Simulation summary

compound  system  theory  remark  result
cubic SiC (3C, F-43m) with 3.12% of the carbon atoms replaced by titanium (1.5×10²¹ cm⁻³)  periodic array of neutral dopants, at the undoped r2SCAN lattice, site symmetry 3m, no spin-orbit coupling  r2SCAN meta-GGA  not checked against measurements  free carriers per dopant in the host bands 0.00
zirconium-doped anatase TiO2 (I41/amd), 6.25% Ti-site substitution, 1.8×10²¹ cm⁻³  periodic array of neutral dopants, at the undoped r2SCAN lattice, no spin-orbit coupling  TASK on r²SCAN geometries  not checked against measurements  free carriers per dopant in the host bands 0.00
diamond (Fd-3m) with Te on 0.781% of the C sites (1.4×10²¹ cm⁻³)  periodic array of neutral dopants, at the undoped r2SCAN lattice, site symmetry 3m, no spin-orbit coupling  HSE06 on r²SCAN geometries  not checked against measurements; another form is close in energy, and other methods may prefer it; one dopant per cell can't show mixed charge states  free carriers per dopant in the host bands 0.00
bulk InAs (F-43m) in which Cl substitutes for 6.25% of the As (N_Cl = 1.1×10²¹ cm⁻³)  periodic array of neutral dopants, at the undoped r2SCAN+rVV10 lattice, site symmetry mm2, no spin-orbit coupling  TASK on r²SCAN geometries  not checked against measurements; the host is distorted throughout the cell; one dopant per cell can't show mixed charge states  free carriers per dopant in the host bands 0.00
InP (F-43m) with Sc on 1.56% of the In sites (3.1×10²⁰ cm⁻³)  periodic array of neutral dopants, at the undoped r2SCAN+rVV10 lattice, no spin-orbit coupling  TASK on r²SCAN geometries  not checked against measurements  free carriers per dopant in the host bands 0.00
ZnO (P63mc) with Re on 2.78% of the Zn sites (1.2×10²¹ cm⁻³)  periodic array of neutral dopants, at the undoped r2SCAN lattice, site symmetry 1, no spin-orbit coupling  TASK on r²SCAN geometries  not checked against measurements; another form is close in energy, and other methods may prefer it; one dopant per cell can't show mixed charge states  free carriers per dopant in the host bands 0.00
cubic BN (F-43m) with C at 1.56% of the N positions and a dopant density of 1.3 × 10²¹ /cm³  periodic array of neutral dopants, at the undoped r2SCAN lattice, site symmetry 3m, no spin-orbit coupling  LAK on r²SCAN geometries  not checked against measurements; another form is close in energy, and other methods may prefer it; one dopant per cell can't show mixed charge states  free carriers per dopant in the host bands 0.00
Si-doped rutile GeO2 (P42/mnm) with 4.17% of the Ge sites substituted (1.5×10²¹ cm⁻³)  periodic array of neutral dopants, at the undoped r2SCAN lattice, no spin-orbit coupling  HSE06 on r²SCAN geometries  not checked against measurements  free carriers per dopant in the host bands 0.00; calculated host Eg without dopants 3.720 eV; calculated energy gap between the highest occupied and lowest unoccupied bands of the doped cell on the k-point mesh 3.717 eV
2H-MoS2 (P63/mmc) substitutionally doped with osmium to 7.7×10²⁰ cm⁻³ (4.17% of the molybdenum sites)  bulk layered crystal, periodic array of neutral dopants, at the undoped r2SCAN+rVV10 lattice, site symmetry mm2, no spin-orbit coupling  r²SCAN on r²SCAN+rVV10 geometries  not checked against measurements; one dopant per cell can't show mixed charge states  free carriers per dopant in the host bands 0.00
MgZnO2:Zr (space group Pmc2₁) with Zr substituting 6.25% of Zn, [Zr_Zn] = 1.3×10²¹ cm⁻³  ordered alloy, periodic array of neutral dopants, at the undoped r2SCAN lattice, no spin-orbit coupling  r2SCAN meta-GGA  not checked against measurements; one dopant per cell can't show mixed charge states  free carriers per dopant in the host bands 0.00
Pb-doped AlN (P63mc, 2.78% of Al sites substituted, 1.3×10²¹ cm⁻³)  regularly spaced neutral dopants, constrained to the pristine r2SCAN cell, no SO coupling  HSE06 on r²SCAN geometries  not checked against measurements; one dopant per cell can't show mixed charge states  free carriers per dopant in the host bands 0.00
cubic SrTiO3 (Pm-3m) doped with Zr on 3.7% of the Ti sites (6.2×10²⁰ cm⁻³)  periodic array of neutral dopants, at the undoped r2SCAN lattice, no spin-orbit coupling  LAK on r²SCAN geometries  not checked against measurements; forms that distort the whole host were lower  free carriers per dopant in the host bands 0.00
bulk GaAs (F-43m) in which Y substitutes for 6.25% of the Ga (N_Y = 1.4×10²¹ cm⁻³)  periodic array of neutral dopants, at the undoped r2SCAN lattice, no spin-orbit coupling  TASK on r²SCAN geometries  not checked against measurements  free carriers per dopant in the host bands 0.00
N-site-doped GaN (P63mc, [Bi]/([Bi]+[N]) = 6.25%, N_Bi = 2.7×10²¹ cm⁻³)  periodic array of neutral dopants, at the undoped r2SCAN lattice, no spin-orbit coupling  HSE06 on r²SCAN geometries  not checked against measurements  free carriers per dopant in the host bands 0.00; calculated host Eg without dopants 3.199 eV
Cd-substituted ZnO (P63mc, Zn-site dopant fraction 1.39%, dopant density 5.9×10²⁰ cm⁻³)  periodic array of neutral dopants, at the undoped r2SCAN lattice, no spin-orbit coupling  r2SCAN meta-GGA  not checked against measurements  free carriers per dopant in the host bands 0.00